{"formula": "Y2Cu3InGa4", "sg": "C222, No. 21", "xc": "r²SCAN+SOC", "density of states within about 0.4 eV of the Fermi energy [states/eV per atom]": 0.338}
{"formula": "SrPdIn2Ga2", "sg": "Cmc2_1, No. 36", "xc": "SOGGA11", "ΔE_f [eV atom⁻¹]": -0.46}
{"formula": "MnPdP", "sg": "P4/nmm, No. 129", "case": "neutral palladium vacancy (VPd), 24-atom cell", "xc": "DFT (r2SCAN)", "largest displacement of a host atom [Å]": 0.093}
{"formula": "IrRhAl2", "sg": "Fm-3m", "case": "(110) surface, 6.3 Å film", "xc": "sX-LDA", "computed bandgap [eV]": 0.00}